Calculated properties

Formula & Symmetry & Method & Result \\
\hline
Cs2HfBrCl5 & I4mm & r²SCAN+rVV10 & magnitude of the Hf quadrupole coupling constant 351 MHz; highest pure quadrupole resonance frequency of hafnium 75.3 MHz; EFG V$_{zz}$ (Br) 12.5 ×10²¹ V/m²; asymmetry parameter η of the Br EFG tensor 0.00; magnitude of the Br quadrupole coupling constant 93.6 MHz; highest pure quadrupole resonance frequency of bromine 46.8 MHz \\
HfNbPt$_{4}$ & C2/m, No. 12 & r²SCAN & magnitude of the Nb quadrupole coupling constant 10.5 MHz; highest pure quadrupole resonance frequency of niobium 1.73 MHz \\
Ca$_{2}$GaOY & P4/mmm, No. 123 & r²SCAN & magnitude of the O quadrupole coupling constant 0.916 MHz; highest pure quadrupole resonance frequency of oxygen 0.275 MHz \\
Ca$_{2}$Cl$_{6}$Mg & C2/m, No. 12 & r²SCAN+rVV10 & magnitude of the Mg quadrupole coupling constant 3.46 MHz; highest pure quadrupole resonance frequency of magnesium 0.934 MHz \\
Br$_{5}$Ca$_{2}$Fr$_{3}$I$_{2}$ & I4/mmm, No. 139 & r²SCAN+rVV10 & magnitude of the I quadrupole coupling constant 113 MHz; highest pure quadrupole resonance frequency of iodine 34.0 MHz \\
AlGaO$_{4}$Zn & Imma, No. 74 & r²SCAN & magnitude of the Ga quadrupole coupling constant 11.3 MHz; highest pure quadrupole resonance frequency of gallium 5.91 MHz; EFG V$_{zz}$ (Al) -0.65 ×10²¹ V/m²; asymmetry parameter η of the Al EFG tensor 0.62; magnitude of the Al quadrupole coupling constant 2.29 MHz; highest pure quadrupole resonance frequency of aluminum 0.645 MHz \\
CrMoO$_{7}$V & P$\bar{1}$, No. 2 & r²SCAN+U & magnitude of the V quadrupole coupling constant 2.70 MHz; highest pure quadrupole resonance frequency of vanadium 0.545 MHz; EFG V$_{zz}$ (Mo) -4.25 ×10²¹ V/m²; asymmetry parameter η of the Mo EFG tensor 0.45; magnitude of the Mo quadrupole coupling constant 2.26 MHz; highest pure quadrupole resonance frequency of molybdenum 0.655 MHz \\
AlCoO$_{3}$ & R$\bar{3}$, No. 148 & r²SCAN+U & magnitude of the Al quadrupole coupling constant 2.56 MHz; highest pure quadrupole resonance frequency of aluminum 0.767 MHz; EFG V$_{zz}$ (O) -6.64 ×10²¹ V/m²; asymmetry parameter η of the O EFG tensor 0.09; magnitude of the O quadrupole coupling constant 4.11 MHz; highest pure quadrupole resonance frequency of oxygen 1.23 MHz \\